DFT results

Q: What does HSE give for MgZrMo₃O₁₂ (No. 33)?
A: The calculated least direct gap is 5.00 eV.